Calculated properties

- monoclinic Ga2O3, Pt incorporated on the Ga sublattice (Pt_Ga), at the 4i position with 6 O nearest neighbours at 2.00 Å on average: r2SCAN meta-GGA shortest Pt–O bond length, q = +2 1.96 Å, distance of the Pt atom from the lattice site, charge +2 0.08 Å, shortest Pt–O bond length, q = +1 2.01 Å, distance of the Pt atom from the lattice site, charge +1 0.09 Å